| Formula | Space group | Case | Theory | Remark | Result | measured |
|---|---|---|---|---|---|---|
| NiSiTa | Pnma | (100) surface plane, d_slab = 6.2 Å | r²SCAN | - | surface energy 3.1 J/m2 | - |
| B₂Nb₄PSn | P6̄m2 | - | SOGGA | - | density of states within about 0.4 eV of the Fermi level 0.365 states/eV per atom | - |
| AsClTe | - | O substitutional on Cl in a sheet, 1-in-12 replacement | r²SCAN | doubtful | work function 5.4 eV | - |
| Cs₄FeO₃ | P1̄ | Au substitutional on Fe, 1-in-4 replacement | HSE | - | theoretical widest gap near the Fermi level 1.750 eV; theoretical gap between filled and empty levels 1.750 eV; net spin moment of the cell 11 μB; largest spin moment on one atom 3.412 μB | - |
| C14 Ru₂Y | - | - | r²SCAN | - | lattice constant a 5.225 Å; lattice constant c 8.942 Å; density 9.143 g/cm³; mean distance to the nearest neighbour 2.757 Å; shortest distance between two atoms 2.557 Å | a = 5.256, c = 8.792 Å (C14) |
| rutile SnO2 | P42/mnm | Te substituting for Sn, 1 in 8 | r2SCAN+rVV10 | - | theoretical widest gap near the Fermi level 1.162 eV; theoretical gap between filled and empty levels 1.162 eV | undoped SnO2 (P42/mnm): band gap = 3.62 eV (300 K) |
| CrFLi₂O₂ | P3̄m1 | - | HSE | not the ground state | theoretical widest gap near the Fermi level 4.429 eV; theoretical gap between filled and empty levels 4.429 eV; largest spin moment on one atom 2.609 μB | - |
| MgTi₂Zr₃ | P4/mmm | In substitutional on Mg, 1-in-4 replacement | r2SCAN+rVV10 | - | substitution energy -0.9 eV | - |
| Ba₄PPt | - | film, in (001) orientation,, slab thickness of about 10 Å, indexed in the ordered cell, Pt atoms nearest the surface replaced with Pd | HSE | - | density of states within about 0.2 eV of the Fermi level 0.699 states/eV per atom | - |
| CdHg₆S₄Te₆Zn₃ | Pm | - | r²SCAN | doubtful: the cell and its end members may not have kept one structure | energy of mixing from Cd2Hg3S2Te3 and Zn2Hg3S2Te3 in the R3m structure 11.68 meV/atom | - |
| ordered GaTe₀.₅Se₀.₅ | C2/m | freestanding sheet, 1-layer | HSE12 | - | ionization energy 6.1 eV | - |
| SrV2O6 | C2/c | - | r²SCAN | - | formation energy -2.8 eV/atom | - |